Fe3NiP8 (P2/m) / r²SCAN / net magnetic moment μ: 0.00 μB/atom
HfNi$_{15}$Al$_{4}$ intermetallic (P4/mmm) / r²SCAN / net magnetic moment μ: 0.17 μB/atom
iron gallium germanide (Fe$_{6}$GaGe) (P4/mmm) / r²SCAN / net magnetic moment μ: 1.88 μB/atom
thallium cerium nickel selenide (TlCeNiSe$_{3}$) (P2$_{1}$/m) / r²SCAN+rVV10 / net magnetic moment μ: 0.00 μB/atom
V$_{6}$Mo intermetallic (C2/m) / r²SCAN / net magnetic moment μ: 0.00 μB/atom
Al(SeO$_{3}$)$_{2}$·2H$_{2}$O (P2$_{1}$/c) / r²SCAN+rVV10 / net magnetic moment μ: 0.07 μB/atom
copper iron oxide (Cu$_{2}$FeO$_{4}$) (I4$_{1}$/amd) / r²SCAN+U / net magnetic moment μ: 0.57 μB/atom
plutonium osmium silicide (Pu$_{2}$Os$_{3}$Si) (R$\bar{3}$m) / r²SCAN / net magnetic moment μ: 1.33 μB/atom